DFT results

According to r2SCAN+rVV10, polar orthorhombic (Pca21) HfO2 with Gd on 3.12% of the cation sites and Nb on 3.12% of the cation sites (stress-free, one quasi-random Hf30GdNbO64 cell, lowest unconstrained path found for polarization reversal in 32 formula units) (remark: 4f levels left out) has a volume per cation site (at the transition state) of 33.03 Å³ and a theoretical band gap (at the transition state) of 3.6 eV. According to LAK on r2SCAN geometries, an O atom (bonded to 2 In, 1 Ga and 1 Zn; 3.04 Å from the defect) at interstitial H (charge -1; as H on metal; nearest metals Zn at 1.6 Å, Ga at 1.8 Å, In at 3.0 Å, Zn at 3.5 Å and In at 3.5 Å) in a-InGaZnO (In:Ga:Zn = 2:1:2) (remark: such values missed their lab check; a learned potential made the glass; usually not the lowest form at this charge; includes a lasting rearrangement of the glass) has a quadrupole coupling C_Q of ¹⁷O of 3.11 MHz.